First-principles data

Crystal	Space group	Case	experimental value	Theory	Remark	Result
Ag₂Ga₂SeSTe₂	C2	-	-	PBEsol	-	lowest optical phonon at the zone centre (negative if imaginary) 26.57 cm⁻¹
AuGeSiP₃	Cm	-	-	PBEsol	-	lowest optical phonon at the zone centre (negative if imaginary) 34.30 cm⁻¹
MgTiRhGa	F4̄3m	-	-	PET-OMat-S+D3(BJ) (machine-learned potential)	-	lowest optical phonon at the zone centre (negative if imaginary) 178.2 cm⁻¹; mean lattice thermal conductivity at 300 K 10.30 W/(m K); mean lattice thermal conductivity at 300 K with a single isotope of each element 10.42 W/(m K)
Hg4Se3Te	Cm	-	-	Stillinger-Weber (force field)	-	lowest optical phonon at the zone centre (negative if imaginary) 42.40 cm⁻¹
Na₂LaTlI₆	R3	at a pressure of 2 GPa	-	PBEsol	-	lowest optical phonon at the zone centre (negative if imaginary) 21.36 cm⁻¹; mean electronic relative permittivity 4.684; long-wavelength refractive index (mean over directions) 2.164; birefringence (extraordinary less ordinary index) -0.005
GaAlBAs3	Imm2	-	-	PBEsol	-	lowest optical phonon at the zone centre (negative if imaginary) 74.82 cm⁻¹
BaTaP₂	R3̄m	-	-	vdW-DF-C09	-	lowest optical phonon at the zone centre (negative if imaginary) 80.48 cm⁻¹
Ag3VTe4	P-43m	-	-	PET-OMat-S (machine-learned potential)	-	lowest optical phonon at the zone centre (negative if imaginary) 36.68 cm⁻¹
tetragonal double perovskite strontium zinc tungstate	-	-	-	r²SCAN	-	lowest optical phonon at the zone centre (negative if imaginary) 14.59 cm⁻¹; mean electronic relative permittivity 4.389; long-wavelength refractive index (mean over directions) 2.095; birefringence (extraordinary less ordinary index) 0.010
aluminum(III) oxide	Cmc2₁	-	Al2O3 (α, R-3c): thermal conductivity = 36 W/(m K) (300 K)	r²SCAN	-	lowest optical phonon at the zone centre (negative if imaginary) 166.4 cm⁻¹; mean lattice thermal conductivity at 300 K 33.31 W/(m K); mean lattice thermal conductivity at 300 K with a single isotope of each element 33.37 W/(m K)
PtAl	Pmmn	-	-	EAM (force field)	doubtful: it relaxed to a cell whose proportions differ from the given one's by over 8%	lowest optical phonon at the zone centre (negative if imaginary) 82.32 cm⁻¹
KNaCu₂Se₂	P3̄m1	(0001)-plane biaxial strain: -1%	-	HSE06	-	lowest optical phonon at the zone centre (negative if imaginary) 49.73 cm⁻¹